First-principles data

Formula	Case	Method	Remark	Result
clean TiN(100) surface	reaction [C4H9S]* + HfCl4 → Cl* + [C4H9S]HfCl3 at a full inhibitor layer of butanethiol (bound by BuSH → C4H9S* + ½ H2; 5.6 per nm²), less one molecule per cell,, surface cell area 1.78 nm², p = 10 Pa	transition-state theory on r2SCAN+rVV10	not checked against measurements; in the adsorbed product the ligand only bridges to the surface; other bonds change too; the reference layer relaxed to a lower form; the separated products may be too high; with estimated vibrations	Arrhenius activation energy of desorption of the gaseous product (250 °C) 0.92 eV; log10 of the prefactor of desorption of the gaseous product in s⁻¹ (250 °C) 20.4; log10 of the rate constant of desorption of the gaseous product in s⁻¹ (250 °C) 11.6
gas-phase fragmentation of the CFClBrI⁻ anion to I⁻ and neutral CFClBr	-	ωB97M-V//ωB97X-D3(BJ)	not checked against measurements	dissociation energy at 0 K 0.51 eV